First-principles data

Compound; Symmetry; System; Method; Electron work function [eV]
tetragonal Co5SiB2; #140; (112) slab; r2SCAN; 4.4